First-principles data

We ran MACE-MPA-0 (machine-learned potential) on monoclinic GeO7SiY2 in Cm (ε_[010] = -1%, uniaxial) and found that its strain energy E_s is 0.372 meV per atom and its uniaxial stress σ (positive in tension) is -0.840 GPa.

We ran GFN1-xTB (tight binding) on rhombohedral ordered Ga1.5Al0.5O3 in R3 (+1% equibiaxial strain in (0001)) and found that its strain energy E_s is 1.941 meV per atom and its mean in-plane stress (negative in compression) is 2.938 GPa.

When monoclinic B3N2P in Cm (ε_[010] = -2.4%, uniaxial) is calculated with MACE-MPA-0+D3(BJ) (machine-learned potential) (remark: doubtful: it relaxed to a cell whose proportions differ from the given one's by over 8%), the strain energy E_s is 4.054 meV per atom and the uniaxial stress σ (positive in tension) is -7.273 GPa.

We ran SevenNet-0 (machine-learned potential) on TaN in P-62m (-2% biaxial strain in the (0001) plane) and found that its strain energy E_s is 11.61 meV per atom and its mean in-plane stress (negative in compression) is -7.952 GPa.

We ran EAM (force field) on orthorhombic Co2Fe5 in Fmmm (-1.2% equibiaxial strain in (001)) and found that its strain energy E_s is 3.773 meV per atom and its mean in-plane stress (negative in compression) is -4.492 GPa.

We ran GFN1-xTB (tight binding) on orthorhombic AlB7N8 in Cmm2 (ε_[100] = -0.5%, uniaxial) and found that its strain energy E_s is 0.460 meV per atom and its uniaxial stress σ (positive in tension) is -2.888 GPa.

We ran PBE on karrooite (MgO5Ti2) (-2% equibiaxial strain in (001)) and found that its strain energy E_s is 10.80 meV per atom and its mean in-plane stress (negative in compression) is -7.477 GPa.

We ran PBE+D3(BJ) on orthorhombic MoNbSe8W2 in Pmm2 (+1.5% (010) biaxial strain, out-of-plane dimension fixed) and found that its strain energy E_s is 5.908 meV per atom and its mean in-plane stress (negative in compression) is 3.165 GPa.

We ran PBE on rhombohedral Al3LuO6 in R3 (ε_[1-100] = +1.6%, uniaxial) and found that its strain energy E_s is 2.086 meV per atom and its uniaxial stress σ (positive in tension) is 4.143 GPa.

When GeSi2O6 in C2 (+3% uniaxial strain along [100], other dimensions held) is calculated with PBE, the strain energy E_s is 2.749 meV per atom and the uniaxial stress σ (positive in tension) is 2.166 GPa.

We ran PBEsol on monoclinic ordered GeS0.5Te0.5 in Pm (+1% equibiaxial strain in (001)) and found that its strain energy E_s is 1.421 meV per atom and its mean in-plane stress (negative in compression) is 1.039 GPa.

When orthorhombic AlAsGa2Sb2 in Imm2 (-3% equibiaxial strain in (001)) is calculated with PBE, the strain energy E_s is 14.85 meV per atom and the mean in-plane stress (negative in compression) is -2.888 GPa.

When tetragonal ordered Ba0.5Sr0.5TiO3 in P4/mmm (ε_[100] = +1.2%, uniaxial) is calculated with PET-OMAD-S (machine-learned potential), the strain energy E_s is 1.507 meV per atom and the uniaxial stress σ (positive in tension) is 3.289 GPa.

We ran GFN1-xTB (tight binding) on zinc-blende AsIn (+1.2% equibiaxial strain in (111)) and found that its strain energy E_s is 1.887 meV per atom and its mean in-plane stress (negative in compression) is 0.911 GPa.

We ran PBE on marcasite FeTe2 in Pnnm (ε_[010] = +2%, uniaxial) and found that its strain energy E_s is 5.349 meV per atom and its uniaxial stress σ (positive in tension) is 3.941 GPa.

When O2Ti-II (+1% equibiaxial strain in (010)) is calculated with Buckingham (force field), the strain energy E_s is 2.349 meV per atom and the mean in-plane stress (negative in compression) is 3.718 GPa.